{"compound": "CsScCl4", "space_group": "Pbcn", "method": "r2SCAN+rVV10 shifted to the HSE06 gap", "direct optical absorption onset E_onset at 1 μm⁻¹ [eV]": 5.71, "calculated onset energy in excess of the band gap E_g [eV]": 0.10, "direct optical absorption onset E_onset at 10 μm⁻¹ [eV]": 5.79, "α_direct at λ = 589 nm [per μm]": 0.00, "maximum theoretical PV efficiency for a 0.5-micrometer-thick absorber (direct absorption only) [%]": 0.0}
{"compound": "AgCl4Pu", "space_group": "C2/m", "method": "r2SCAN+rVV10 shifted to the HSE06 gap", "long-wavelength refractive index": 1.82, "optical dielectric constant": 3.32, "refractive index at 589 nm": 1.85, "double refraction at long wavelengths": 0.082, "Δn(589 nm)": 0.090, "constringence": 38}